{"formula": "monoclinic C3H9ClN2O2", "sg": "P21", "xc": "r2SCAN+rVV10 shifted to the HSE06 gap", "n(0)": 1.60, "electronic contribution to the dielectric constant": 2.55, "RI at 589 nm": 1.61, "optical anisotropy Δn in the long-wavelength limit": 0.067, "Δn at 589 nm": 0.071, "Abbe no.": 57}
{"formula": "tetragonal Sr2TaVO6", "sg": "I4/m", "xc": "r2SCAN+U", "conduction-band effective mass [m0]": 0.73}
{"formula": "tetragonal BaAu2Si", "sg": "I-42d", "xc": "DFT-r2SCAN", "plasma frequency [eV]": 0.64, "vF,rms [×10⁵ m/s]": 2.68, "product of electrical resistivity ρ and carrier mean free path λ [×10⁻¹⁶ Ω m²]": 355, "smallest intraband plasma frequency [eV]": 0.55, "maximum plasma frequency [eV]": 0.80, "best-axis ρλ [×10⁻¹⁶ Ω m²]": 256}
{"formula": "monoclinic Tl2Te2O5", "sg": "P21/c", "xc": "DFT-HSE06", "calculated smallest direct gap [eV]": 3.48, "calculated SOC-corrected band gap [eV]": 3.28, "calculated direct band gap with SOC [eV]": 3.36}
{"formula": "hexagonal Hf2PtAl3", "sg": "P63/mmc", "xc": "DFT-r2SCAN", "modulus of elasticity in shear [GPa]": 99.8, "elastic modulus (E) [GPa]": 246, "Poisson ratio": 0.23, "calculated density [g/cc]": 10.4, "bulk modulus [GPa]": 154, "universal anisotropy": 0.02}
{"formula": "monoclinic Sr2CaBiO6", "sg": "C2/m", "xc": "DFT-r2SCAN", "spin contribution to the total magnetic moment with SOC [μB per formula unit]": 1.00}
{"formula": "monoclinic Rb2Pb3Br8", "sg": "C2/m", "xc": "r2SCAN with spin–orbit coupling", "SOC-induced valence-band spin splitting [meV]": 0.00, "spin-splitting coefficient αVB [eV Å]": 0.00, "conduction-band spin splitting Δc [meV]": 0.00, "spin-splitting coefficient α for conduction electrons [eV Å]": 0.00}
{"formula": "hexagonal Ba5Sb3", "sg": "P63/mcm", "xc": "r2SCAN+rVV10", "modulus of elasticity in shear [GPa]": 14.6, "elastic modulus (E) [GPa]": 37.5, "Poisson ratio": 0.28, "calculated density [g/cc]": 5.15, "bulk modulus [GPa]": 27.0, "universal anisotropy": 1.3, "lab value": "density = 5.25 g/cm³ (Mn5Si3 type, X-ray diffraction)"}
{"formula": "rhombohedral MnZrF6", "sg": "R-3", "xc": "r2SCAN+U shifted to the HSE06 gap", "E_onset (direct absorption, α = 1/μm) [eV]": 5.96, "calculated onset–gap separation (E_onset − E_gap) [eV]": 0.01, "E_onset (direct absorption, α = 10/μm) [eV]": 6.02, "α_dir(589 nm) [per μm]": 0.00, "theoretical maximum power conversion efficiency of a 0.5 μm thick solar cell from direct absorption [%]": 0.0}
{"formula": "rhombohedral CaNiCu2", "sg": "R-3m", "xc": "DFT-r2SCAN", "average Bader volume per Ca atom [Å^3]": 13.0, "average Bader volume per Ni atom [Å^3]": 15.5, "average Bader volume per Cu atom [Å^3]": 16.0}
{"formula": "tetragonal LaRu2SiP", "sg": "I4mm", "xc": "DFT-r2SCAN", "ρ × λ (worst axis) [×10⁻¹⁶ Ω m²]": 23.0}
{"formula": "monoclinic Ba2CuSi2O7", "xc": "DFT-r2SCAN", "calculated density [g/cc]": 4.67}
{"formula": "rhombohedral Ba2MgB6O12", "sg": "R-3", "xc": "DFT-r2SCAN", "B/G": 1.95, "longitudinal speed of sound [km/s]": 5.46, "transverse sound velocity [km/s]": 3.01, "average speed of sound [km/s]": 3.36, "Debye temperature θD [K]": 444, "minimum lattice contribution to the thermal conductivity [W/(m K)]": 1.3}
{"formula": "tetragonal Ni15AlSb4", "sg": "P4/mmm", "xc": "DFT-r2SCAN", "calculated electronic band gap [eV]": 0.00}
{"formula": "tetragonal CeCr4Al8", "sg": "I4/mmm", "xc": "DFT-r2SCAN", "cell volume per atom [Å^3/atom]": 16.6}
{"formula": "orthorhombic Ta2Ru5Rh", "sg": "Pbam", "xc": "DFT-r2SCAN", "shortest Ta–Ru distance [Å]": 2.72, "shortest Ru–Rh distance [Å]": 2.73, "nearest-neighbour Ru–Ru distance [Å]": 2.73}
{"formula": "tetragonal Sc5Rh4Sn", "sg": "P4/mmm", "xc": "DFT-r2SCAN", "bare intraband plasma frequency ħω_p [eV]": 3.91, "smallest principal value of unscreened ħω_p [eV]": 3.57, "ħω of the lowest plasmon [eV]": 11.70, "Q_LSP (−ε′/ε″) at 633 nm": 0.24, "solar absorptance of an opaque sample [%]": 42, "daylight transmittance of a 10 nm film [%]": 34}
{"formula": "Mg2WIr5B2", "sg": "P4/mbm", "xc": "DFT-r2SCAN", "E_f [eV atom⁻¹]": -0.46}
{"formula": "AgBSe2", "sg": "C2/c", "xc": "DFT-r2SCAN", "shortest B–Se distance [Å]": 2.06, "shortest Ag–Se distance [Å]": 2.80}
{"formula": "monoclinic AuSiTe", "sg": "C2/m", "xc": "r2SCAN+rVV10", "average Au Bader charge [e]": -0.71, "average Si Bader charge [e]": 0.91, "average Te Bader charge [e]": -0.20}
{"formula": "monoclinic NdBrCl2", "sg": "P21/m", "xc": "r2SCAN+rVV10", "VB1–VB2 splitting [eV]": 0.10}
{"formula": "tetragonal Ba2Al", "sg": "I4/mmm", "xc": "r2SCAN+rVV10", "bare intraband plasma frequency ħω_p [eV]": 2.67, "smallest principal value of unscreened ħω_p [eV]": 1.82, "ħω of the lowest plasmon [eV]": 8.26, "Q_LSP (−ε′/ε″) at 633 nm": 0.32, "solar absorptance of an opaque sample [%]": 45, "daylight transmittance of a 10 nm film [%]": 43}
{"formula": "Li15Ta16O48", "sg": "R3", "xc": "DFT-r2SCAN", "tantalum 5d occupation number per atom": 2.3, "tantalum 5d band centre (filled states only, Fermi level at zero) [eV]": -3.48, "oxygen 2p occupation number per atom": 5.0, "oxygen 2p band centre (filled states only, Fermi level at zero) [eV]": -2.03}
{"formula": "tetragonal Sr2CrZrO6", "sg": "I4/m", "xc": "r2SCAN+U", "B/G": 1.76, "longitudinal speed of sound [km/s]": 7.44, "transverse sound velocity [km/s]": 4.23, "average speed of sound [km/s]": 4.70, "Debye temperature θD [K]": 603, "minimum lattice contribution to the thermal conductivity [W/(m K)]": 1.6}